Ti3Cr8Al (#160) by r2SCAN => average QTAIM atomic volume of Ti 10.3 Å^3, average QTAIM atomic volume of Cr 14.4 Å^3, average QTAIM atomic volume of Al 10.8 Å^3
C15H13N3O2 (#7) by r2SCAN+rVV10 => N 2p electron count per atom (filled states) 2.7, N 2p-band center vs. VBM (occupied states) -6.16 eV
PrNiGa (#62) by r2SCAN => Re(ε) at 633 nm 4.7, ε″(633 nm) 21
K2MnPO3F4 (P21/c) by r2SCAN+U => magnetic transition temperature (MFA) 62 K, Weiss constant θ -63 K, width of the magnon spectrum 8.0 meV, maximum spin wave speed c_max 4.6 km s⁻¹, min. magnon speed 0.11 km s⁻¹
LaNb2Ge2 (#139) by r2SCAN => Ge–Ge nearest-neighbor distance 2.63 angstrom, minimum Nb–Ge interatomic distance 2.70 angstrom, minimum La–Ge interatomic distance 3.21 angstrom
Na2Sc2PaS6 (#12) by r2SCAN => hole effective density of states (Nv) at 300 K 7.2e+20 per cm³, splitting between the top valence band and the next same-spin band 2.30 eV, energy separation between the spin-up and spin-down valence-band maxima 2.22 eV
BaSrMgSe3 (#62) by r2SCAN+rVV10 => magnitude of e²qQ/h at the Sr site 15.1 MHz, position of the highest-frequency peak in the strontium NQR spectrum 2.47 MHz, Mg-site V_zz -0.101 ×10²¹ V/m², electric field gradient asymmetry η at the magnesium nucleus 0.16, magnitude of e²qQ/h at the Mg site 0.484 MHz, position of the highest-frequency peak in the magnesium NQR spectrum 0.144 MHz
Ta2S8I (#97) by r2SCAN+rVV10 => S–S nearest-neighbor distance 2.13 angstrom, minimum Ta–S interatomic distance 2.46 angstrom, minimum S–I interatomic distance 3.20 angstrom
Pb2ZrTiO6 (#99) by r2SCAN => effective mass of conduction electrons within the a–b plane 0.66 m0
Sr2Pd3Ag (#166) by r2SCAN => λ_dip (reflectance) 740 nm, R at the reflectance dip 50 %
ErCo2B2 (#139) by r2SCAN => E_form -0.56 eV/atom
Ra2CaPuO6 (#12) by r2SCAN => electron DOS effective mass 27 m0, CB effective density of states at 300 K 3.5e+21 per cm³, energy of the next same-spin conduction band above the lowest conduction band 0.00 eV, effective mass of holes 5.7 m0, hole DOS effective mass 5.6 m0, hole effective density of states (Nv) at 300 K 3.3e+20 per cm³
CaY2Cu2Al7 (R-3m) by r2SCAN => hyperbolic window width 0.00 eV, average interband ε₂ between 800 and 2500 nm 31
CaAuGaAl2 (#107) by r2SCAN => Au 5d electron count per atom (filled states) 9.6, centroid of the occupied Au 5d PDOS (E_F = 0) -5.55 eV, Ga 4s electron count per atom (filled states) 1.2, centroid of the occupied Ga 4s PDOS (E_F = 0) -6.59 eV, Ga 4p electron count per atom (filled states) 2.8, centroid of the occupied Ga 4p PDOS (E_F = 0) -2.70 eV
C18H17ClO2S (P-1) by r2SCAN+rVV10 => energy above the convex hull 189 meV atom⁻¹, E_coh 4.95 eV/atom, ρ_calc 1.47 g/cm³
AuPO4 (#15) by r2SCAN => shear modulus μ 18.5 GPa, Young modulus 46.7 GPa, transverse contraction ratio 0.26, ρ_calc 5.70 g/cm³, bulk modulus under hydrostatic loading 24.6 GPa, elastic anisotropy index Aᵁ 12